Simulation summary

According to HISS, As at the Si position (As_Si) in beta-silicon nitride in P6₃/m, No. 176 (μ_tot(q = -1) = 0 μB, μ_tot(q = -2) = 1 μB) (remark: it has rearranged away from the named sites; one charge is never the lowest (negative U)) has a generalised configuration coordinate offset ΔQ between the -1 and -2 charge states of 3.44 amu^½ Å and a maximum displacement of any atom between the q = -1 and q = -2 geometries of 0.36 Å.
According to hybrid DFT (HSE06), a vacancy of Hf in monoclinic HfO2 in P21/c (net spin 0 μB at charge -2 and 1 μB at charge -3, in a metastable form at charge -2) (remark: one charge is never the lowest (negative U)) has a generalised configuration coordinate offset ΔQ between the -2 and -3 charge states of 6.40 amu^½ Å and a maximum displacement of any atom between the q = -2 and q = -3 geometries of 0.94 Å.
According to DD-r2SCAN, a Ni interstitial defect (Niᵢ) in 4H-silicon carbide (μ_tot(q = +1) = 1 μB, μ_tot(q = 0) = 0 μB) has a generalised configuration coordinate offset ΔQ between the +1 and 0 charge states of 1.30 amu^½ Å and a maximum displacement of any atom between the q = +1 and q = 0 geometries of 0.13 Å.
According to DFT (r2SCAN), the Zn–C complex (Zn_Si–C_Si) in silicon (Si) (μ_tot(q = 0) = 2 μB, μ_tot(q = -1) = 1 μB) (remark: the spin is unsure; depends on the cell's size) has a generalised configuration coordinate offset ΔQ between the 0 and -1 charge states of 1.18 amu^½ Å and a maximum displacement of any atom between the q = 0 and q = -1 geometries of 0.07 Å.
According to DFT (r2SCAN), Ni on Ga's site in wurtzite GaN in P63mc (net spin 3 μB at charge 0 and 2 μB at charge -1) has a generalised configuration coordinate offset ΔQ between the 0 and -1 charge states of 1.07 amu^½ Å and a maximum displacement of any atom between the q = 0 and q = -1 geometries of 0.13 Å.
At the DD-r2SCAN level, the H–B complex (Hᵢ–B_Si) in alpha-quartz silicon dioxide (μ_tot(q = -1) = 1 μB, μ_tot(q = -2) = 0 μB) (remark: one charge is never the lowest (negative U); it has rearranged away from the named sites; the pair isn't bound at some charges) shows a generalised configuration coordinate offset ΔQ between the -1 and -2 charge states of 4.60 amu^½ Å and a maximum displacement of any atom between the q = -1 and q = -2 geometries of 0.61 Å.
At the hybrid DFT (HSE06) level, an O vacancy near the interface of amorphous Al2O3 on amorphous SiO2 (0.1 Å into the amorphous SiO2 from interface 2, at a site bonded to 1 Al + 1 Si) (remark: one site in one model; a nearby site is lower; a lower state of another sort isn't counted; includes a wider rearrangement of the stack; not converged with the cell's size; this method missed its lab check; includes rebonding) shows a mass-weighted structural difference between the equilibrium geometries in charge states +2 and 0 of 23.3 amu^½ Å.
According to DFT (r2SCAN), Au at the Ga position (Au_Ga) in gallium(III) phosphide (GaP) (μ_tot(q = +1) = 3 μB, μ_tot(q = 0) = 2 μB) (remark: the spin is unsure; one charge would lose its carrier to a band) has a generalised configuration coordinate offset ΔQ between the +1 and 0 charge states of 2.41 amu^½ Å and a maximum displacement of any atom between the q = +1 and q = 0 geometries of 0.12 Å.